{"formula": "HfPdCuGa", "sg": "F-43m", "case": "Mo substituting for Hf, 1 in 8", "xc": "OFR2", "remark": "doubtful: it includes the strain energy of another functional's geometry", "ΔE_sub [eV]": 2.2}
{"formula": "Al6C3N2", "sg": "#166", "case": "beryllium at the aluminum position (next to 1 N), 1 of 24 replaced", "xc": "DFT (r2SCAN)", "ΔE_sub [eV]": 0.0}
{"formula": "alpha-PbO2", "sg": "#60", "case": "scandium at the lead position, 1 of 8 replaced", "xc": "DFT-PBEsol", "ΔE_sub [eV]": -5.0}
{"formula": "zincblende BeS", "case": "tellurium at the beryllium position, 1 of 27 replaced", "xc": "hybrid DFT (HSE06)", "ΔE_sub [eV]": 6.9}
{"formula": "MnPtSe4", "sg": "#12", "case": "vanadium at the manganese position, 1 of 6 replaced", "xc": "DFT (r2SCAN)", "remark": "not the ground state; doubtful: it includes the strain energy of another functional's geometry", "ΔE_sub [eV]": -0.2}
{"formula": "ordered RbSbS0.5Se1.5", "sg": "#1", "case": "bismuth at the selenium position (site 2 of 3), 1 of 12 replaced", "xc": "DFT (LDA)", "remark": "doubtful: it includes the strain energy of another functional's geometry", "ΔE_sub [eV]": 2.1}
{"formula": "HfZr3Ta2N6", "sg": "Cm", "case": "S substituting for N (next to 2 Hf, 2 Ta and 2 Zr), 1 in 18", "xc": "r2SCAN+rVV10", "remark": "doubtful: it includes the strain energy of another functional's geometry", "ΔE_sub [eV]": 2.8}
{"formula": "Zn2SiO4 phase II", "case": "calcium at the zinc position, 1 of 8 replaced", "xc": "hybrid DFT (HSE06)", "ΔE_sub [eV]": -3.0}
{"formula": "Y2Sb", "sg": "I4/mmm", "case": "Ge substituting for Sb, 1 in 10", "xc": "DFT-PBEsol", "ΔE_sub [eV]": 0.6}
{"formula": "TaTi5O12", "sg": "C2/m", "case": "N substituting for O (site 2 of 5), 1 in 24", "xc": "r2SCAN+D3(BJ)", "ΔE_sub [eV]": 3.0}
{"formula": "CaIrO3-type MgSiO3", "case": "carbon at the oxygen position (site 2 of 2), 1 of 36 replaced", "xc": "WC", "remark": "doubtful: it includes the strain energy of another functional's geometry", "ΔE_sub [eV]": 8.3}
{"formula": "In3GaS4Te2", "sg": "Cm", "case": "As substituting for S (site 4 of 4), 1 in 12", "xc": "r2SCAN+SOC", "remark": "doubtful: it includes the strain energy of another functional's geometry", "ΔE_sub [eV]": 1.6}
{"formula": "Co2AlSi2", "sg": "P-3m1", "case": "Zn substituting for Co, 1 in 12", "xc": "MS-B86bl", "remark": "doubtful: it includes the strain energy of another functional's geometry", "ΔE_sub [eV]": 2.0}
{"formula": "In2Ga2N3As", "sg": "R3m", "case": "Zn substituting for In (4-fold site), 1 in 8", "xc": "PET-OMat-S (machine-learned potential)", "ΔE_sub [eV]": 0.0}
{"formula": "TiWAl6", "sg": "C2/m", "case": "Zr substituting for Ti, 1 in 6", "xc": "SevenNet-l3i5 (machine-learned potential)", "remark": "doubtful: it relaxed to a cell whose proportions differ from the given one's by over 8%", "ΔE_sub [eV]": -0.2}
{"formula": "titanite-type CaGe2O5", "sg": "#15", "case": "zinc at the calcium position, 1 of 4 replaced", "xc": "DFT (r2SCAN)", "ΔE_sub [eV]": 4.7}
{"formula": "TaPd2", "sg": "#71", "case": "lead at the tantalum position, 1 of 9 replaced", "xc": "r2SCAN+SOC", "remark": "doubtful: it includes the strain energy of another functional's geometry", "ΔE_sub [eV]": 1.6}
{"formula": "HfSn3S8", "sg": "#6", "case": "indium at the tin position (site 2 of 3), 1 of 6 replaced", "xc": "HSE06+D3(BJ)", "remark": "doubtful: it includes the strain energy of another functional's geometry", "ΔE_sub [eV]": 1.0}
{"formula": "Zr4PtGa3", "sg": "#25", "case": "palladium at the platinum position, 1 of 4 replaced", "xc": "SevenNet-l3i5 (machine-learned potential)", "ΔE_sub [eV]": 0.8}
{"formula": "MgLaRhGe2", "sg": "I-4m2", "case": "Sr substituting for La, 1 in 5", "xc": "hybrid DFT (HSE06)", "ΔE_sub [eV]": 1.4}
{"formula": "Ti5P3", "sg": "#193", "case": "tantalum at the titanium position (5-fold site), 1 of 20 replaced", "xc": "r2SCAN+SOC", "remark": "doubtful: it includes the strain energy of another functional's geometry", "ΔE_sub [eV]": 0.8}
{"formula": "rocksalt NbC", "case": "aluminum at the niobium position, 1 of 27 replaced", "xc": "r2SCAN+rVV10", "remark": "doubtful", "ΔE_sub [eV]": 1.7}
{"formula": "ordered Ga0.25Al0.75As", "sg": "#121", "case": "mercury at the aluminum position (site 1 of 2), 1 of 12 replaced", "xc": "DFT (r2SCAN)", "ΔE_sub [eV]": 2.2}
{"formula": "PdGeS3", "case": "indium at the palladium position in a sheet, 1 of 4 replaced", "xc": "hybrid DFT (HSE06)", "remark": "doubtful: it includes the strain energy of another functional's geometry", "ΔE_sub [eV]": 0.7}
{"formula": "Ag5Sn", "sg": "R32", "case": "Pb substituting for Ag (next to 10 Ag and 2 Sn), 1 in 20", "xc": "rev-vdW-DF2", "remark": "doubtful: it includes the strain energy of another functional's geometry", "ΔE_sub [eV]": 0.5}
{"formula": "Mg2AuGa2", "sg": "#12", "case": "aluminum at the magnesium position (9-fold site), 1 of 12 replaced", "xc": "DFT-PBEsol", "ΔE_sub [eV]": 0.5}
{"formula": "ordered In0.5Ga0.5P0.25As0.75", "sg": "#38", "case": "aluminum at the indium position, 1 of 8 replaced", "xc": "SevenNet-l3i5 (machine-learned potential)", "ΔE_sub [eV]": -0.6}
{"formula": "BaCu2Sb2Se6", "sg": "#2", "case": "bismuth at the selenium position (next to 1 Cu and 2 Sb), 1 of 18 replaced", "xc": "MACE-MPA-0 (machine-learned potential)", "ΔE_sub [eV]": 0.7}
{"formula": "Ba2LaRuO6", "sg": "#148", "case": "titanium at the lanthanum position, 1 of 4 replaced", "xc": "hybrid DFT (HSE06)", "remark": "not the ground state; doubtful: it includes the strain energy of another functional's geometry", "ΔE_sub [eV]": 0.9}
{"formula": "Ni2Sn2Sb", "sg": "#2", "case": "bismuth at the antimony position, 1 of 6 replaced", "xc": "DFT-PBEsol", "ΔE_sub [eV]": 0.5}
{"formula": "KAgCO3", "sg": "#73", "case": "silicon at the carbon position, 1 of 4 replaced", "xc": "SevenNet-0 (machine-learned potential)", "ΔE_sub [eV]": -1.7}
{"formula": "MgNiSi", "sg": "#129", "case": "aluminum at the nickel position, 1 of 8 replaced", "xc": "SevenNet-0 (machine-learned potential)", "ΔE_sub [eV]": 1.0}